## lead iron sulfide (Pb$_{15}$FeS$_{48}$) (space group Cm), (100)-oriented surface
r²SCAN+rVV10 results
surface energy: 0.26 J/m²